First-principles data

According to DFT (PBEsol), 10H-ZnS ((0001) biaxial strain, ε = +1%) has a mean electron effective mass of 0.17 electron masses. In experiments on unstrained ZnS (hexagonal (C6v)), the electron mass is 0.28 m_e (single crystal).

According to r2SCAN+rVV10, Na$_2$TaNbO$_6$ (No. 146) has a mean electron effective mass of 0.80 electron masses.

According to GFN1-xTB (tight binding), hexagonal BN (2 GPa) has a mean electron effective mass of 0.57 electron masses.

According to DFT (PBE), Sr$_2$HfPbO$_6$ (No. 225) has a mean electron effective mass of 0.31 electron masses.

At the DFT (PBEsol) level, ZrHfO$_4$ (No. 119) (+3% (001) biaxial strain, out-of-plane dimension fixed) shows a mean electron effective mass of 0.66 electron masses.

At the DFT (PBEsol) level, SnGeSi$_2$O$_8$ (No. 71) (6 GPa) shows a mean electron effective mass of 0.32 electron masses.

At the GLLB-SC level, HgCd$_3$S$_3$Se (No. 156) shows a mean electron effective mass of 0.11 electron masses.

At the r2SCAN meta-GGA level, K4TiCO6 (C2) shows a mean electron effective mass of 0.63 electron masses.